Simulation summary

Within rev-vdW-DF2//r2SCAN+rVV10, the reaction C2H5* + H2O → C2H6O + H* at a full inhibitor layer of iodoethane (bound by EtI → C2H5* + I*; 1.7 per nm²) on amorphous HfO<sub>2</sub> with 6.7 OH/nm² (lateral cell area: 1.19 nm²) (remark: r2SCAN+rVV10 missed its lab check on layers' densities and losses; one patch of a glass that a learned potential made; other bonds change too) is found to have a reaction energy (from the separated reactants to the separated products) of 0.18 eV and a desorption energy of the gaseous product of 0.89 eV.